Computed values

Crystal; Symmetry; Theory; Remark; Result
C22H18O2; P-1; rVV10; doubtful; directional harmonic mean hole mass ⟨1/mh*⟩⁻¹ 3.850 m_0
BaYLiSe3; P21/m; AM05; doubtful; directional harmonic mean hole mass ⟨1/mh*⟩⁻¹ 0.831 m_0
Sr2IrH5; I4mm; PBEsol; -; "directional harmonic mean hole mass ⟨1/mh*⟩⁻¹ 1.141 m_0; GH 29.30 GPa; VRH-averaged elastic modulus E 72.59 GPa; elastic stiffness c11 78.33 GPa; elastic stiffness c12 33.86 GPa"
LiAcFeH6; P3m1; PBEsol; doubtful; directional harmonic mean hole mass ⟨1/mh*⟩⁻¹ 6.061 m_0